Q: What does r²SCAN give for ScTiGa (space group P4/nmm)?
A: The shear modulus G is 45.5 GPa, the Young's modulus E is 117 GPa, the Poisson's ratio is 0.28, the mass per unit volume is 4.71 g/cm3, the bulk modulus of elasticity is 90.5 GPa and the elastic anisotropy (universal index) is 3.7.

Task: estimate the r²SCAN result for ScIn<sub>2</sub>AlO<sub>6</sub> (space group R3).
Answer: shear modulus G 91.5 GPa, Young's modulus E 236 GPa, Poisson's ratio 0.29, mass per unit volume 5.88 g/cm3, bulk modulus of elasticity 186 GPa and elastic anisotropy (universal index) 0.20

Q: What does r²SCAN+rVV10 give for Al2GeTe (space group I-42d)?
A: The shear modulus G is 32.5 GPa, the Young's modulus E is 82.1 GPa, the Poisson's ratio is 0.26, the mass per unit volume is 3.98 g/cm3, the bulk modulus of elasticity is 57.4 GPa and the elastic anisotropy (universal index) is 0.47.

Q: What does r²SCAN give for RuAsO<sub>4</sub> (space group I4<sub>1</sub>md)?
A: The shear modulus G is 111 GPa, the Young's modulus E is 287 GPa, the Poisson's ratio is 0.29, the mass per unit volume is 6.58 g/cm3, the bulk modulus of elasticity is 223 GPa and the elastic anisotropy (universal index) is 3.1.

Q: What does r²SCAN give for Ni2CuGe4 (space group R-3m)?
A: The shear modulus G is 47.5 GPa, the Young's modulus E is 126 GPa, the Poisson's ratio is 0.33, the mass per unit volume is 7.57 g/cm3, the bulk modulus of elasticity is 121 GPa and the elastic anisotropy (universal index) is 0.24.

Q: What does r²SCAN give for MoTe<sub>2</sub>O<sub>7</sub> (space group P2<sub>1</sub>/c)?
A: The shear modulus G is 23.0 GPa, the Young's modulus E is 54.6 GPa, the Poisson's ratio is 0.19, the mass per unit volume is 5.13 g/cm3, the bulk modulus of elasticity is 26.2 GPa and the elastic anisotropy (universal index) is 1.4.

Task: estimate the r²SCAN result for Na<sub>3</sub>Y(CO<sub>3</sub>)<sub>3</sub> (space group Ama2).
Answer: shear modulus G 33.4 GPa, Young's modulus E 86.7 GPa, Poisson's ratio 0.30, mass per unit volume 2.98 g/cm3, bulk modulus of elasticity 68.7 GPa and elastic anisotropy (universal index) 0.49

Q: What does r²SCAN+U give for K<sub>2</sub>Co(H<sub>2</sub>P<sub>2</sub>O<sub>7</sub>)<sub>2</sub>·2H<sub>2</sub>O (space group P-1)?
A: The shear modulus G is 13.6 GPa, the Young's modulus E is 34.7 GPa, the Poisson's ratio is 0.27, the mass per unit volume is 2.44 g/cm3, the bulk modulus of elasticity is 23.6 GPa and the elastic anisotropy (universal index) is 1.9.